crystal	theory	computed VBM–CBM gap [eV]
manganotapiolite (manganese(II) tantalate)	r²SCAN+U	2.32